DFT results

According to HSE06 on r²SCAN geometries, an O atom (bonded to 3 Ga; 2.65 Å from the defect) at interstitial H (charge -1; as H on metal; nearest metals Ga at 1.6 Å, Ga at 2.1 Å, In at 2.9 Å, Ga at 3.0 Å and Ga at 3.0 Å) in amorphous In-Ga oxide (In:Ga = 1:5) (remark: such values missed their lab check; a learned potential made the glass; usually not the lowest form at this charge) has a quadrupole coupling C_Q of ¹⁷O of 5.19 MHz.